At the SevenNet-l3i5 (machine-learned potential) level, Al_Ge (next to 1 Ge, 1 Si and 2 Sn) in ordered Sn0.3Ge0.3Si0.4 [Cm] (substituted fraction x = 1/9) shows a substitution energy of 0.17 eV.

At the r2SCAN+SOC level, BaSrPt2Al3 [Cm] shows a volume of 23.1 Å³/atom.

According to PBEsol, Fe_Co in rutile-like CoC4N6 (substituted fraction x = 1/4) has a net spin moment of the cell of 3 μB and a largest spin moment on one atom of 0.821 μB.

At the HSE06 level, the (100) surface of NiZrGeAs [P4/nmm] (3.7 Å film) shows a calculated band gap of 0.00 eV.